Simulation summary

1. Sr2SnO4 in Pbam: r²SCAN electron occupation of the 5s subshell per tin atom 0.7, centroid of the occupied Sn 5s PDOS (E_VBM = 0) -5.29 eV, electron occupation of the 5p subshell per tin atom 0.9, centroid of the occupied Sn 5p PDOS (E_VBM = 0) -2.78 eV, electron occupation of the 2p subshell per oxygen atom 5.2, centroid of the occupied O 2p PDOS (E_VBM = 0) -1.19 eV
2. orthorhombic FeSe2: r²SCAN electron occupation of the 3d subshell per iron atom 6.9, centroid of the occupied Fe 3d PDOS (E_VBM = 0) -1.40 eV, electron occupation of the 4p subshell per selenium atom 4.3, centroid of the occupied Se 4p PDOS (E_VBM = 0) -4.21 eV
3. Ga2LaPdPt2 in Cmmm, orthorhombic: r²SCAN electron occupation of the 5d subshell per platinum atom 8.9, centroid of the occupied Pt 5d PDOS (E_F = 0) -3.90 eV, electron occupation of the 4s subshell per gallium atom 1.1, centroid of the occupied Ga 4s PDOS (E_F = 0) -7.42 eV, electron occupation of the 4p subshell per gallium atom 2.2, centroid of the occupied Ga 4p PDOS (E_F = 0) -3.90 eV
4. Ag3Ba2Ga4Zn in P-4m2, tetragonal: r²SCAN electron occupation of the 5p subshell per barium atom 6.0, centroid of the occupied Ba 5p PDOS (E_F = 0) -13.51 eV, electron occupation of the 4d subshell per silver atom 9.7, centroid of the occupied Ag 4d PDOS (E_F = 0) -5.14 eV, electron occupation of the 3d subshell per zinc atom 10, centroid of the occupied Zn 3d PDOS (E_F = 0) -7.30 eV
5. beta-Li2O4S: r²SCAN electron occupation of the 3p subshell per sulfur atom 1.2, centroid of the occupied S 3p PDOS (E_VBM = 0) -5.89 eV, electron occupation of the 2p subshell per oxygen atom 5.0, centroid of the occupied O 2p PDOS (E_VBM = 0) -2.54 eV
6. Ta2V3Si4 in P21/c: r²SCAN electron occupation of the 5d subshell per tantalum atom 4.2, centroid of the occupied Ta 5d PDOS (E_F = 0) -3.34 eV, electron occupation of the 3d subshell per vanadium atom 4.1, centroid of the occupied V 3d PDOS (E_F = 0) -2.39 eV, electron occupation of the 3p subshell per silicon atom 2.9, centroid of the occupied Si 3p PDOS (E_F = 0) -4.49 eV
7. La2O11Ti4 in C2/c, monoclinic: r²SCAN electron occupation of the 5d subshell per lanthanum atom 1.1, centroid of the occupied La 5d PDOS (E_VBM = 0) -2.48 eV, electron occupation of the 4f subshell per lanthanum atom 0.2, centroid of the occupied La 4f PDOS (E_VBM = 0) -1.45 eV, electron occupation of the 3d subshell per titanium atom 2.0, centroid of the occupied Ti 3d PDOS (E_VBM = 0) -2.70 eV
8. BaO10Pa4 in I4/mmm, tetragonal: r²SCAN electron occupation of the 2p subshell per oxygen atom 4.6, centroid of the occupied O 2p PDOS (E_F = 0) -5.49 eV
9. La4RuAu in C2/c: r²SCAN electron occupation of the 5d subshell per lanthanum atom 2.2, centroid of the occupied La 5d PDOS (E_F = 0) -1.59 eV, electron occupation of the 4f subshell per lanthanum atom 0.2, centroid of the occupied La 4f PDOS (E_F = 0) -1.55 eV, electron occupation of the 4d subshell per ruthenium atom 7.3, centroid of the occupied Ru 4d PDOS (E_F = 0) -2.24 eV
10. B2CoFeY in I-4m2, tetragonal: r²SCAN electron occupation of the 2p subshell per boron atom 2.6, centroid of the occupied B 2p PDOS (E_F = 0) -3.31 eV
11. InSSb in Cm, monoclinic: r2SCAN+rVV10 electron occupation of the 5s subshell per indium atom 1.1, centroid of the occupied In 5s PDOS (E_VBM = 0) -5.79 eV, electron occupation of the 5p subshell per indium atom 1.6, electron occupation of the 5s subshell per antimony atom 1.7, centroid of the occupied Sb 5s PDOS (E_VBM = 0) -8.84 eV, electron occupation of the 5p subshell per antimony atom 3.2
12. Br3Gd5O10Te2 in C2/m, monoclinic: r²SCAN electron occupation of the 5d subshell per gadolinium atom 1.2, centroid of the occupied Gd 5d PDOS (E_VBM = 0) -2.34 eV, electron occupation of the 4f subshell per gadolinium atom 7.1, centroid of the occupied Gd 4f PDOS (E_VBM = 0) -2.46 eV, electron occupation of the 5s subshell per tellurium atom 1.3, centroid of the occupied Te 5s PDOS (E_VBM = 0) -8.25 eV